Simulation summary

the V_P-F complex near the interface of Al2O3 on In-terminated InP(001) (2.0 Å into the InP from interface 1, the upper cation-terminated (001) face of InP against Al2O3) was studied in r²SCAN (remark: one site in one model; includes a wider rearrangement of the stack; its depth differs with its charge; not checked against measurements), where its passivation reaction energy (negative if exothermic) exchanging atoms with F2 molecules (Fermi level at mid-gap of InP) equals -4.26 eV and its passivation reaction energy (negative if exothermic) from HF, releasing 1/2 H2 (Fermi level at mid-gap of InP) equals -1.45 eV.